First-principles data

* corundum (aluminum(III) oxide), Mg_{Al}-F_{O} associate, lowest-energy structure taken separately for each charge: DD-r2SCAN (remark: the pair may not be bound; not checked against measurements) lowest principal value of the elastic dipole (positive if it expands the crystal) (charge -2, Fermi level at the valence band top) 4.5 eV, middle principal value of the elastic dipole (positive if it expands the crystal) (charge -2, Fermi level at the valence band top) 24.6 eV, highest principal value of the elastic dipole (positive if it expands the crystal) (charge -2, Fermi level at the valence band top) 28.6 eV
* diamond cubic Si [Fd-3m], interstitial Si, in its lowest form at each charge: HSE06 hybrid DFT lowest principal value of the elastic dipole (positive if it expands the crystal) (charge 0) 3.0 eV, middle principal value of the elastic dipole (positive if it expands the crystal) (charge 0) 6.0 eV, highest principal value of the elastic dipole (positive if it expands the crystal) (charge 0) 14.0 eV
* rutile germanium(IV) oxide [P42/mnm, tetragonal], H_{i}-As_{Ge} associate, lowest-energy structure taken separately for each charge: r2SCAN meta-GGA (remark: the pair may not be bound; not checked against measurements) lowest principal value of the elastic dipole (positive if it expands the crystal) (charge +2, Fermi level at the valence band top) 1.9 eV, middle principal value of the elastic dipole (positive if it expands the crystal) (charge +2, Fermi level at the valence band top) 2.9 eV, highest principal value of the elastic dipole (positive if it expands the crystal) (charge +2, Fermi level at the valence band top) 9.4 eV
* 4H-carborundum [P63mc, hexagonal], H_{i}-P_{C} associate, lowest-energy structure taken separately for each charge: DD-r2SCAN (remark: the pair may not be bound; not checked against measurements) lowest principal value of the elastic dipole (positive if it expands the crystal) (charge +2, Fermi level at the valence band top) 19.2 eV, middle principal value of the elastic dipole (positive if it expands the crystal) (charge +2, Fermi level at the valence band top) 23.9 eV, highest principal value of the elastic dipole (positive if it expands the crystal) (charge +2, Fermi level at the valence band top) 24.3 eV
* alpha-quartz silicon(IV) oxide [P3221, trigonal], point defect Pt_{i}, in the lowest-lying minimum on its diffusion path: HSE06 hybrid DFT (remark: a rival form or path lies close; not checked against measurements) lowest principal value of the elastic dipole (positive if it expands the crystal) (charge 0) 0.2 eV, middle principal value of the elastic dipole (positive if it expands the crystal) (charge 0) 3.1 eV, highest principal value of the elastic dipole (positive if it expands the crystal) (charge 0) 12.4 eV
* disilicon dinitride oxide (Si2N2O) [Cmc21, orthorhombic], point defect Fe_{Si}, lowest-energy structure taken separately for each charge: DD-r2SCAN (remark: the supercell may bias an open shell's anisotropy; not checked against measurements) lowest principal value of the elastic dipole (positive if it expands the crystal) (charge 0) 5.2 eV, middle principal value of the elastic dipole (positive if it expands the crystal) (charge 0) 8.6 eV, highest principal value of the elastic dipole (positive if it expands the crystal) (charge 0) 11.0 eV
* monoclinic hafnium(IV) oxide [P21/c, monoclinic], point defect Ti_{i}, lowest-energy structure taken separately for each charge: r2SCAN meta-GGA (remark: the supercell may bias an open shell's anisotropy; not checked against measurements) lowest principal value of the elastic dipole (positive if it expands the crystal) (charge +3, Fermi level at the valence band top) -2.0 eV, middle principal value of the elastic dipole (positive if it expands the crystal) (charge +3, Fermi level at the valence band top) 12.8 eV, highest principal value of the elastic dipole (positive if it expands the crystal) (charge +3, Fermi level at the valence band top) 25.0 eV
* zinc blende boron nitride, point defect N_{B}, lowest-energy structure taken separately for each charge: r2SCAN meta-GGA (remark: not checked against measurements) lowest principal value of the elastic dipole (positive if it expands the crystal) (charge 0) -5.2 eV, middle principal value of the elastic dipole (positive if it expands the crystal) (charge 0) -5.2 eV, highest principal value of the elastic dipole (positive if it expands the crystal) (charge 0) 24.8 eV
* bixbyite In2O3 [Ia-3], N on O's site next to interstitial H, in its lowest form at each charge: HSE06 hybrid DFT (remark: the pair may not be bound; the supercell may bias an open shell's anisotropy; not checked against measurements) lowest principal value of the elastic dipole (positive if it expands the crystal) (charge +3, Fermi level at the valence band top) 10.0 eV, middle principal value of the elastic dipole (positive if it expands the crystal) (charge +3, Fermi level at the valence band top) 14.9 eV, highest principal value of the elastic dipole (positive if it expands the crystal) (charge +3, Fermi level at the valence band top) 19.7 eV
* wurtzite aluminium nitride, V_{N}-S_{N} associate, in the lowest-lying minimum on its diffusion path: DFT (PBEsol) (remark: the pair may not be bound; a rival form or path lies close; not checked against measurements) lowest principal value of the elastic dipole (positive if it expands the crystal) (charge +2, Fermi level at the valence band top) 8.5 eV, middle principal value of the elastic dipole (positive if it expands the crystal) (charge +2, Fermi level at the valence band top) 9.0 eV, highest principal value of the elastic dipole (positive if it expands the crystal) (charge +2, Fermi level at the valence band top) 23.8 eV
* wurtzite GaN [P63mc], vacancy of Ga next to a vacancy of N, in its lowest form at each charge: HSE06 hybrid DFT (remark: not checked against measurements) lowest principal value of the elastic dipole (positive if it expands the crystal) (charge -2, Fermi level at the valence band top) -4.6 eV, middle principal value of the elastic dipole (positive if it expands the crystal) (charge -2, Fermi level at the valence band top) -4.6 eV, highest principal value of the elastic dipole (positive if it expands the crystal) (charge -2, Fermi level at the valence band top) 2.5 eV
* HfSiO4 [I41/amd], vacancy of O next to a vacancy of O, in its lowest form at each charge: DD-r2SCAN (remark: the supercell may bias an open shell's anisotropy; not checked against measurements) lowest principal value of the elastic dipole (positive if it expands the crystal) (charge +1, Fermi level at the valence band top) -10.7 eV, middle principal value of the elastic dipole (positive if it expands the crystal) (charge +1, Fermi level at the valence band top) -5.8 eV, highest principal value of the elastic dipole (positive if it expands the crystal) (charge +1, Fermi level at the valence band top) 0.2 eV
* monoclinic ZrO2 [P21/c], interstitial Pd, in the lowest form on its migration path: r2SCAN meta-GGA (remark: not checked against measurements) lowest principal value of the elastic dipole (positive if it expands the crystal) (charge 0) 7.9 eV, middle principal value of the elastic dipole (positive if it expands the crystal) (charge 0) 11.5 eV, highest principal value of the elastic dipole (positive if it expands the crystal) (charge 0) 16.6 eV
* indium gallium zinc oxide (InGaZnO4) [P2/m, monoclinic], Zn_{Ga}-Li_{Zn} associate, cation-ordered supercell, global-minimum configuration found per charge state: HSE06 hybrid DFT (remark: the supercell may bias an open shell's anisotropy; not checked against measurements) lowest principal value of the elastic dipole (positive if it expands the crystal) (charge +1, Fermi level at the valence band top) 4.4 eV, middle principal value of the elastic dipole (positive if it expands the crystal) (charge +1, Fermi level at the valence band top) 4.9 eV, highest principal value of the elastic dipole (positive if it expands the crystal) (charge +1, Fermi level at the valence band top) 8.9 eV
* ordered Hf0.5Zr0.5O2 [Pc, monoclinic], point defect Ti_{i}, alloy with ordered site occupancies, in the most stable geometry found along its diffusion pathway: DFT (PBEsol) (remark: depends on the cell's size; a rival form or path lies close; the supercell may bias an open shell's anisotropy; not checked against measurements) lowest principal value of the elastic dipole (positive if it expands the crystal) (charge +2, Fermi level at the valence band top) 17.0 eV, middle principal value of the elastic dipole (positive if it expands the crystal) (charge +2, Fermi level at the valence band top) 18.6 eV, highest principal value of the elastic dipole (positive if it expands the crystal) (charge +2, Fermi level at the valence band top) 27.2 eV
* B1 magnesium monoxide, point defect Ge_{i}, in the lowest-lying minimum on its diffusion path: HSE06 hybrid DFT (remark: not checked against measurements) lowest principal value of the elastic dipole (positive if it expands the crystal) (charge 0) 33.5 eV, middle principal value of the elastic dipole (positive if it expands the crystal) (charge 0) 33.5 eV, highest principal value of the elastic dipole (positive if it expands the crystal) (charge 0) 48.5 eV
* face-centered cubic aluminium, V_{Al}-Pd_{Al} associate, in the lowest-lying minimum on its diffusion path: DFT (PBEsol) (remark: a rival form or path lies close; this method missed its lab check) lowest principal value of the elastic dipole (positive if it expands the crystal) -6.9 eV, middle principal value of the elastic dipole (positive if it expands the crystal) -4.9 eV, highest principal value of the elastic dipole (positive if it expands the crystal) -4.7 eV
* cuprite (red copper oxide), H_{i}-Cl_{O} associate, lowest-energy structure taken separately for each charge: HSE06 hybrid DFT (remark: the supercell may bias an open shell's anisotropy; not checked against measurements) lowest principal value of the elastic dipole (positive if it expands the crystal) (charge +1, Fermi level at the valence band top) 5.6 eV, middle principal value of the elastic dipole (positive if it expands the crystal) (charge +1, Fermi level at the valence band top) 6.7 eV, highest principal value of the elastic dipole (positive if it expands the crystal) (charge +1, Fermi level at the valence band top) 11.3 eV
* beta-gallium sesquioxide [C2/m, monoclinic], N_{O}-C_{O} associate, lowest-energy structure taken separately for each charge: HSE06 hybrid DFT (remark: not checked against measurements) lowest principal value of the elastic dipole (positive if it expands the crystal) (charge -1, Fermi level at the valence band top) -4.4 eV, middle principal value of the elastic dipole (positive if it expands the crystal) (charge -1, Fermi level at the valence band top) 9.7 eV, highest principal value of the elastic dipole (positive if it expands the crystal) (charge -1, Fermi level at the valence band top) 12.4 eV
* anatase titanium(IV) oxide [I41/amd, tetragonal], point defect Cu_{Ti}, lowest-energy structure taken separately for each charge: r2SCAN meta-GGA (remark: the supercell may bias an open shell's anisotropy; not checked against measurements) lowest principal value of the elastic dipole (positive if it expands the crystal) (charge -1, Fermi level at the valence band top) -2.5 eV, middle principal value of the elastic dipole (positive if it expands the crystal) (charge -1, Fermi level at the valence band top) 1.2 eV, highest principal value of the elastic dipole (positive if it expands the crystal) (charge -1, Fermi level at the valence band top) 1.2 eV
* rhombohedral lanthanum aluminium oxide, point defect V_{La}, lowest-energy structure taken separately for each charge: HSEsol (remark: rough, as the host's stress is far from linear; the supercell may bias an open shell's anisotropy; not checked against measurements) lowest principal value of the elastic dipole (positive if it expands the crystal) (charge -2, Fermi level at the valence band top) -7.7 eV, middle principal value of the elastic dipole (positive if it expands the crystal) (charge -2, Fermi level at the valence band top) 2.9 eV, highest principal value of the elastic dipole (positive if it expands the crystal) (charge -2, Fermi level at the valence band top) 5.2 eV
* carbon (C) [Fd-3m, cubic], point defect Zr_{i}, in the lowest-lying minimum on its diffusion path: r2SCAN meta-GGA (remark: depends on the cell's size; this method missed its lab check) lowest principal value of the elastic dipole (positive if it expands the crystal) (charge 0) 52.7 eV, middle principal value of the elastic dipole (positive if it expands the crystal) (charge 0) 62.6 eV, highest principal value of the elastic dipole (positive if it expands the crystal) (charge 0) 122.6 eV
* rutile SnO2 [P42/mnm], Al on Sn's site, in its lowest form at each charge: HSEsol (remark: the supercell may bias an open shell's anisotropy; not checked against measurements) lowest principal value of the elastic dipole (positive if it expands the crystal) (charge +1, Fermi level at the valence band top) -9.8 eV, middle principal value of the elastic dipole (positive if it expands the crystal) (charge +1, Fermi level at the valence band top) -7.4 eV, highest principal value of the elastic dipole (positive if it expands the crystal) (charge +1, Fermi level at the valence band top) -6.1 eV
* beta-trisilicon tetranitride, point defect S_{N}, lowest-energy structure taken separately for each charge: HSE06 hybrid DFT (remark: not checked against measurements) lowest principal value of the elastic dipole (positive if it expands the crystal) (charge -3, Fermi level at the valence band top) -10.3 eV, middle principal value of the elastic dipole (positive if it expands the crystal) (charge -3, Fermi level at the valence band top) -1.1 eV, highest principal value of the elastic dipole (positive if it expands the crystal) (charge -3, Fermi level at the valence band top) 23.6 eV